Computed values

FeNb2B2 [P4/mbm, no. 127] was studied in r2SCAN, where its density of electronic states g(E) within roughly 0.4 eV on either side of the Fermi level equals 0.353 states/eV per atom, its spin polarization around the Fermi energy equals 6.53 % and its highest spin moment of any atom equals 2.334 μ_B.
Within HSE12s, Zn substituting for Cu in CuRh2Si [Fm-3m, no. 225] (1 in 8) is found to have a density of electronic states g(E) within roughly 0.4 eV on either side of the Fermi level of 0.224 states/eV per atom.
Within HSE06, a substitutional Ta dopant in face-centered cubic iridium (1 in 27) is found to have a density of electronic states g(E) within roughly 0.4 eV on either side of the Fermi level of 0.621 states/eV per atom.
Al2CoMnAg4S8 [C2, no. 5] was studied in optPBE-vdW, where its density of electronic states g(E) within roughly 0.4 eV on either side of the Fermi level equals 0.464 states/eV per atom, its spin polarization around the Fermi energy equals 41.82 % and its highest spin moment of any atom equals 3.728 μ_B.
Within r2SCAN, Ti substituting for Hf (next to 3 Al, 12 Mn and 1 Nb) in AlMn8NbHf2 [P3m1, no. 156] (1 in 6) (remark: doubtful: the cells may be in different spin or electronic states, so their differences needn't come from the stated change) is found to have a density of electronic states g(E) within roughly 0.4 eV on either side of the Fermi level of 0.788 states/eV per atom, a spin polarization around the Fermi energy of -23.10 %, a net spin magnetization integrated over the cell of 68.59 μ_B and a highest spin moment of any atom of 3.577 μ_B.
Within LDA, Sn2Ru [I4/mcm, no. 140] is found to have a density of electronic states g(E) within roughly 0.4 eV on either side of the Fermi level of 0.686 states/eV per atom.
A neutral missing Ta atom in TaTi2B6 [P-31m, no. 162] (54-atom cell) was studied in HSE06, where its density of electronic states g(E) within roughly 0.4 eV on either side of the Fermi level equals 0.140 states/eV per atom.
Within HSE12s, Au3NiLa2Ge4 [P-4m2, no. 115] is found to have a density of electronic states g(E) within roughly 0.4 eV on either side of the Fermi level of 0.362 states/eV per atom.
Within HSE06, Mn2Co4Au2N [I4/mmm] is found to have a density of electronic states g(E) within roughly 0.4 eV on either side of the Fermi level of 0.357 states/eV per atom, a spin polarization around the Fermi energy of -33.24 % and a highest spin moment of any atom of 3.501 μ_B.
Ni3Sc2Si [P6_3/mmc, no. 194] was studied in HSE06, where its density of electronic states g(E) within roughly 0.4 eV on either side of the Fermi level equals 0.394 states/eV per atom.
Within HSE06, a neutral Ti antisite on the Ir site in InIr2Ti [I4/mmm, no. 139] (32-atom cell) is found to have a density of electronic states g(E) within roughly 0.4 eV on either side of the Fermi level of 0.302 states/eV per atom.
Within HSE06, Ag substituting for Pt (site 3 of 5) in BiPt12Mg3 [P4/mmm, no. 123] (1 in 24) is found to have a density of electronic states g(E) within roughly 0.4 eV on either side of the Fermi level of 0.483 states/eV per atom.